{"compound": "amorphous In-Ga-Zn oxide (In:Ga:Zn = 2:3:1)", "system": "Ga atom (bonded to 5 O; 3.61 Å from the defect) at an O vacancy holding one H (charge +1; as H on metal; the missing O was bonded to 2 In and 1 Ga; nearest metals Ga at 1.7 Å, In at 2.1 Å, In at 3.3 Å, In at 3.5 Å and Ga at 3.6 Å)", "method": "r2SCAN", "remark": "not checked against measurements; a learned potential made the glass; without the cell's charged background, about 0.2 eV higher per unit of positive charge; with the core hole its sign may differ", "initial-state Ga 1s binding-energy shift (relative to its element's mean in the defect-free film) [eV]": -0.07, "initial-state Ga 1s binding-energy shift (relative to the same atom without the defect) [eV]": 0.20}
{"compound": "amorphous Ga2O3 (a-Ga2O3)", "system": "Ga atom (bonded to 4 O; 2.90 Å from the defect) at an O vacancy holding two H (charge +2; as one H on metal and a hydroxyl; the missing O was bonded to 3 Ga; nearest metals Ga at 1.8 Å, Ga at 1.9 Å, Ga at 2.2 Å, Ga at 2.8 Å and Ga at 2.9 Å)", "method": "r2SCAN", "remark": "not checked against measurements; a learned potential made the glass; without the cell's charged background, about 0.2 eV higher per unit of positive charge; with the core hole its sign may differ", "initial-state Ga 1s binding-energy shift (relative to its element's mean in the defect-free film) [eV]": 0.98, "initial-state Ga 1s binding-energy shift (relative to the same atom without the defect) [eV]": 0.32}
{"compound": "low-density amorphous InGaZnO4 (4.75 g/cm³)", "system": "Ga atom (bonded to 4 O; 3.83 Å from the defect) at interstitial H (charge -1; as H on metal; nearest metals In at 1.7 Å, Zn at 2.8 Å, Ga at 3.6 Å and Ga at 3.8 Å)", "method": "r2SCAN", "remark": "not checked against measurements; a learned potential made the glass; usually not the lowest form at this charge; without the cell's charged background, about 0.2 eV higher per unit of positive charge; with the core hole its sign may differ", "initial-state Ga 1s binding-energy shift (relative to its element's mean in the defect-free film) [eV]": -0.05, "initial-state Ga 1s binding-energy shift (relative to the same atom without the defect) [eV]": -0.04}
{"compound": "amorphous In-Ga-Zn oxide (In:Ga:Zn = 1:3:2)", "system": "Ga atom (bonded to 4 O; 3.61 Å from the defect) at interstitial H (charge +1; as a hydroxyl; nearest metals Ga at 2.3 Å, Zn at 2.4 Å, Ga at 3.3 Å, Zn at 3.3 Å and Zn at 3.4 Å)", "method": "r2SCAN", "remark": "not checked against measurements; a learned potential made the glass; without the cell's charged background, about 0.2 eV higher per unit of positive charge; with the core hole its sign may differ", "initial-state Ga 1s binding-energy shift (relative to its element's mean in the defect-free film) [eV]": -0.04, "initial-state Ga 1s binding-energy shift (relative to the same atom without the defect) [eV]": 0.09}
{"compound": "amorphous In-Ga-Zn oxide (In:Ga:Zn = 2:2:1)", "system": "Ga atom (bonded to 5 O; 3.23 Å from the defect) at interstitial H (charge +1; as a hydroxyl; nearest metals Zn at 2.3 Å, Zn at 2.5 Å, In at 2.7 Å, Ga at 2.9 Å and Ga at 3.0 Å)", "method": "r2SCAN", "remark": "not checked against measurements; a learned potential made the glass; includes a lasting rearrangement of the glass; without the cell's charged background, about 0.2 eV higher per unit of positive charge; with the core hole its sign may differ", "initial-state Ga 1s binding-energy shift (relative to its element's mean in the defect-free film) [eV]": 0.26, "initial-state Ga 1s binding-energy shift (relative to the same atom without the defect) [eV]": 0.05}
{"compound": "amorphous In-Ga-Zn oxide (In:Ga:Zn = 3:1:1)", "system": "Ga atom (bonded to 4 O and 1 H; to 4 O without the defect; 2.12 Å from the defect) at interstitial H (charge -1; as H on metal; nearest metals Ga at 1.6 Å, Ga at 2.1 Å, Ga at 3.1 Å, In at 3.2 Å and In at 3.2 Å)", "method": "r2SCAN", "remark": "not checked against measurements; a learned potential made the glass; usually not the lowest form at this charge; without the cell's charged background, about 0.2 eV higher per unit of positive charge; with the core hole its sign may differ", "initial-state Ga 1s binding-energy shift (relative to its element's mean in the defect-free film) [eV]": -0.18, "initial-state Ga 1s binding-energy shift (relative to the same atom without the defect) [eV]": 0.05}
{"compound": "amorphous In-Ga-Zn-O (In:Ga:Zn = 1:1:2)", "system": "Ga atom (bonded to 4 O; 3.83 Å from the defect) at interstitial H (charge -1; as a hydroxyl; nearest metals Ga at 2.4 Å, In at 2.7 Å, In at 2.8 Å, Zn at 3.0 Å and In at 3.0 Å)", "method": "r2SCAN", "remark": "not checked against measurements; a learned potential made the glass; it may ionize in a larger cell; metals trap two of the electrons, and in HSE06 such forms are almost never as stable as charge +1; includes a lasting rearrangement of the glass; without the cell's charged background, about 0.2 eV higher per unit of positive charge; with the core hole its sign may differ", "initial-state Ga 1s binding-energy shift (relative to its element's mean in the defect-free film) [eV]": 0.15, "initial-state Ga 1s binding-energy shift (relative to the same atom without the defect) [eV]": 0.06}
{"compound": "amorphous In-Ga-Zn-O (In:Ga:Zn = 2:1:1)", "system": "Ga atom (bonded to 4 O; 3.45 Å from the defect) at an O vacancy holding one H (charge -1; as H on metal; the missing O was bonded to 2 In and 1 Ga; nearest metals Ga at 1.5 Å, In at 1.7 Å, In at 2.3 Å, Ga at 3.8 Å and In at 3.9 Å)", "method": "r2SCAN", "remark": "not checked against measurements; a learned potential made the glass; metals trap two of the electrons, and in HSE06 such forms are almost never as stable as charge +1; without the cell's charged background, about 0.2 eV higher per unit of positive charge; with the core hole its sign may differ", "initial-state Ga 1s binding-energy shift (relative to its element's mean in the defect-free film) [eV]": 0.11, "initial-state Ga 1s binding-energy shift (relative to the same atom without the defect) [eV]": -0.02}